At the HSE06 level, near-interfacial V_O in an amorphous La2O3/HfO2 bilayer, both layers amorphous (at a depth of 4.1 Å in amorphous HfO2 from interface 2, 3-fold coordinated by Hf) (remark: one site in one model; this method missed its lab check) shows a vertical transition level relative to the a-La2O3 valence band maximum, q = +1 → 0 of 4.05 eV, an energy gained by relaxing the defect in charge state 0 from the geometry of charge state +1 of 0.91 eV, a vertical transition level relative to the a-La2O3 valence band maximum, q = 0 → +1 of 2.17 eV, an energy gained by relaxing the defect in charge state +1 from the geometry of charge state 0 of 0.97 eV and a ΔQ (+1/0) of 4.3 amu^½ Å.
At the HSE06 level, near-interfacial V_O in an amorphous La2O3/SiO2 bilayer, both layers amorphous (at a depth of 2.4 Å in amorphous La2O3 from interface 1, 3-fold coordinated by La) (remark: one site in one model; a lower structure may be missing; this method missed its lab check; includes rebonding) shows a vertical transition level relative to the a-La2O3 valence band maximum, q = +2 → +1 of 4.24 eV, an energy gained by relaxing the defect in charge state +1 from the geometry of charge state +2 of 1.04 eV, a vertical transition level relative to the a-La2O3 valence band maximum, q = +1 → +2 of 2.14 eV, an energy gained by relaxing the defect in charge state +2 from the geometry of charge state +1 of 1.06 eV and a ΔQ (+2/+1) of 6.2 amu^½ Å.